1. wurtzite AlN, Zr_Al, charge -1, spin 1, about C3v symmetry, nucleus: Al with 4 N at 1.86 to 1.93 Å, 2.84 Å from the atom with the most spin, mean of 3 alike: DD-PBE0 on HSE06 geometries (remark: the isotropic part lacks core polarization) isotropic hyperfine parameter a for ²⁷Al 1.81 MHz, ²⁷Al dipolar hyperfine coupling b (A∥ = a_iso + 2b) 0.76 MHz
2. α-Al2O3 [R-3c], La on Al's site next to interstitial O, charge -1, spin 1/2, about C1 symmetry, nucleus: Al with 6 O at 1.82 to 2.18 Å, 1.85 Å from the atom with the most spin: DD-PBE0 on HSE06 geometries (remark: this charge is never the stable one; the isotropic part lacks core polarization) isotropic hyperfine parameter a for ²⁷Al -12.6 MHz, ²⁷Al dipolar hyperfine coupling b (A∥ = a_iso + 2b) 0.81 MHz